First-principles data

Crystal & Space group & Functional & Result \\
\hline
CuAg$_{2}$Zn & P4mm & r2SCAN meta-GGA & magnitude of e²qQ/h at the Zn site 0.727 MHz; maximum zinc nuclear quadrupole resonance (NQR) frequency 0.218 MHz \\
RbCaFe$_{4}$As$_{4}$ & P4/mmm & r2SCAN meta-GGA & magnitude of e²qQ/h at the Ca site 0.432 MHz; maximum calcium nuclear quadrupole resonance (NQR) frequency 0.090 MHz; electric field gradient V$_{zz}$ at Fe -4.12 ×10²¹ V/m²; (V$_{xx}$ − V$_{yy}$)/V$_{zz}$ at the Fe site 0.54 \\
SrZn2AlSn & I4mm & r2SCAN meta-GGA & magnitude of e²qQ/h at the Zn site 9.83 MHz; maximum zinc nuclear quadrupole resonance (NQR) frequency 2.88 MHz; electric field gradient V$_{zz}$ at Al 0.43 ×10²¹ V/m²; (V$_{xx}$ − V$_{yy}$)/V$_{zz}$ at the Al site 0.00; magnitude of e²qQ/h at the Al site 1.51 MHz; maximum aluminum nuclear quadrupole resonance (NQR) frequency 0.452 MHz \\
Cu$_{2}$MgSn$_{3}$S$_{8}$ & R$\bar{3}$m & r2SCAN meta-GGA & magnitude of e²qQ/h at the Mg site 0.053 MHz; maximum magnesium nuclear quadrupole resonance (NQR) frequency 0.016 MHz; electric field gradient V$_{zz}$ at Sn 5.20 ×10²¹ V/m²; (V$_{xx}$ − V$_{yy}$)/V$_{zz}$ at the Sn site 0.06 \\
Sc$_{3}$Zr$_{3}$MnAs$_{2}$ & P$\bar{6}$2m & r2SCAN meta-GGA & magnitude of e²qQ/h at the Zr site 18.5 MHz; maximum zirconium nuclear quadrupole resonance (NQR) frequency 5.53 MHz; electric field gradient V$_{zz}$ at Mn 4.36 ×10²¹ V/m²; (V$_{xx}$ − V$_{yy}$)/V$_{zz}$ at the Mn site 0.00; magnitude of e²qQ/h at the Mn site 34.8 MHz; maximum manganese nuclear quadrupole resonance (NQR) frequency 10.4 MHz \\
Ce$_{3}$Ga$_{4}$Cl & I4/mcm & r2SCAN meta-GGA & magnitude of e²qQ/h at the Cl site 2.74 MHz; maximum chlorine nuclear quadrupole resonance (NQR) frequency 1.37 MHz \\
Zr$_{4}$NbGa$_{3}$ & I4/mcm & r2SCAN meta-GGA & magnitude of e²qQ/h at the Nb site 71.6 MHz; maximum niobium nuclear quadrupole resonance (NQR) frequency 11.9 MHz \\
CuPtAsS2 & Cmc21 & r2SCAN meta-GGA & magnitude of e²qQ/h at the As site 124 MHz; maximum arsenic nuclear quadrupole resonance (NQR) frequency 62.1 MHz \\